BEEF-vdW predicts that rhombohedral Ga₃Al₄P₆Bi (R3m) (remark: doubtful: it includes the strain energy of another functional's geometry) has a formation energy of -0.4 eV/atom. HSE predicts that Al5As4Sb (I-4m2) has a calculated band gap of 1.8 eV. r²SCAN predicts that tetragonal Pt₂Si (remark: without LO-TO splitting) has a highest zone-center phonon of 333 cm-1. HSE predicts that orthorhombic Ba₂Au₂Sn (Immm) (biaxially strained by +3% in the (100) plane) has a lowest optical phonon at the zone centre (negative if imaginary) of 50.51 cm⁻¹. r²SCAN gives tetragonal Bi₂O₂ClI (P4mm) a lowest optical phonon at the zone centre (negative if imaginary) of 45.76 cm⁻¹, a mean lattice thermal conductivity at 300 K of 2.034 W/(m K), a lattice thermal conductivity across the c axis at 300 K of 2.866 W/(m K), a lattice thermal conductivity along the c axis at 300 K of 0.370 W/(m K) and a mean lattice thermal conductivity at 300 K with a single isotope of each element of 2.037 W/(m K). HSE predicts that tetragonal NbW₃ (P4₂/mmc) has a bulk modulus of 289 GPa. r²SCAN gives monoclinic ZnHgSe₂ (Cm) (uniaxially strained by -1% along [001]) a longest distance from Se to its first shell of neighbours of 2.674 Å and a mean transverse strain of 0.338 %. optPBE-vdW predicts that tetragonal CaTiPt₂Ge (I-4m2) has a density of states within about 0.2 eV of the Fermi level of 0.748 states/eV per atom. Experimentally, unstrained SnSe (orthorhombic, Pnma) has a band gap of 0.9 eV. PBEsol0 predicts that α-SnSe (uniaxially strained by -1.6% along [100]) has a calculated band gap of 1.6 eV. HISS gives orthorhombic Mg₄NiRh (Cmmm) (biaxially strained by -2% in the (010) plane) a volume of 16 Å³/atom. DSH predicts that tetragonal NaCdPTe₄ (I-4) has a calculated smallest direct gap of 2.261 eV. GGA-PBEsol predicts that Rb2TaSBr5 (I4mm) has a formation energy of -1.4 eV/atom. r²SCAN gives tetragonal TiPd₇ (I4/mmm) (biaxially strained by +2.4% in the (100) plane) (remark: without LO-TO splitting) a highest zone-center phonon of 214 cm-1. SCAN predicts that tetragonal Ag₂CuIn (P4/mmm) has a density of states within about 0.2 eV of the Fermi level of 0.275 states/eV per atom and a mean Fermi velocity of 12.13 10⁵ m/s. r²SCAN predicts that monoclinic Li₂Sc₂Se₃Te (C2) has a density of 3.448 g/cm³, a mean distance to the nearest neighbour of 2.602 Å, a lattice constant a of 13.47 Å, a lattice constant b of 6.130 Å, a lattice constant c of 6.130 Å and a β of the conventional cell of 117.0 °. HSE gives MnRe3Ga4Si4 (I4mm) a calculated smallest direct gap of 1.209 eV.